DFT results

1. ZnSnSb₂ (space group I-42d): r²SCAN mean atomic volume 31.5 Å³/atom